Computed values

r2SCAN gives In$_{3}$Ga$_{3}$Sn [R-3] a Ga 4p electron count per atom (filled states) of 1.8, a band center ε_4p − E$_{F}$ of occupied Ga states of -3.76 eV, a Sn 5s electron count per atom (filled states) of 1.4, a band center ε_5s − E$_{F}$ of occupied Sn states of -6.68 eV, a Sn 5p electron count per atom (filled states) of 2.3 and a band center ε_5p − E$_{F}$ of occupied Sn states of -3.04 eV.

r2SCAN gives RhNb$_{3}$Te$_{6}$ [P6$_{3}$22] a volume-normalised absorption cross-section of a small spherical particle in water over 400–700 nm of 11 μm²/μm³ and a volume-normalised absorption cross-section of a small spherical particle in water over 700–1350 nm of 4.9 μm²/μm³.

r²SCAN with spin–orbit coupling gives C5H6N2S [C2/c] a spin splitting of the valence band of 0.00 meV, a valence-band linear Rashba/Dresselhaus spin-splitting coefficient of 0.00 eV Å, a SOC-induced conduction-band spin splitting of 0.00 meV and a spin-splitting coefficient α$_{CB}$ of 0.00 eV Å.

r2SCAN gives HfZr$_{4}$Rh [C2/m] a ħω_p of 3.02 eV, an rms Fermi velocity ⟨v_F²⟩^(1/2) of 3.03 ×10⁵ m/s, a figure of merit ρ$_{0λ}$ of 18.0 ×10⁻¹⁶ Ω m², a lowest plasma frequency ω$_{p}$ of 2.34 eV, a maximum plasma frequency of 3.58 eV and a ρ$_{0λ}$ along the best axis of 13.2 ×10⁻¹⁶ Ω m².

r²SCAN+rVV10 predicts that NiPo$_{2}$ [P-3m1] has an imaginary part of the dielectric constant due to interband transitions at 0.5 eV of 62, an imaginary part of the dielectric constant due to interband transitions at 0.75 eV of 45, an imaginary part of the dielectric constant due to interband transitions at 1 eV of 34, an imaginary part of the dielectric constant due to interband transitions at 1.25 eV of 32, an imaginary part of the dielectric constant due to interband transitions at 1.5 eV of 32 and an imaginary part of the dielectric constant due to interband transitions at 2 eV of 19.

r2SCAN predicts that Zr$_{2}$AlSn [P2$_{1}$/m] has an imaginary part of the dielectric constant due to interband transitions at 0.5 eV of 27, an imaginary part of the dielectric constant due to interband transitions at 0.75 eV of 28, an imaginary part of the dielectric constant due to interband transitions at 1 eV of 23, an imaginary part of the dielectric constant due to interband transitions at 1.25 eV of 21, an imaginary part of the dielectric constant due to interband transitions at 1.5 eV of 20 and an imaginary part of the dielectric constant due to interband transitions at 2 eV of 18.

r2SCAN gives Zr$_{4}$TaIn$_{3}$ [I4/mmm] an E$_{form}$ of -0.29 eV per atom.

r2SCAN gives LaMo$_{2}$O$_{7}$F [P2/c] a shear modulus of elasticity of 24.8 GPa, a Young's modulus of elasticity of 65.7 GPa, a Poisson's coefficient ν of 0.33, a calculated density of 4.23 g/cm³, a bulk modulus of elasticity of 58.4 GPa and an elastic anisotropy (universal index) of 3.9.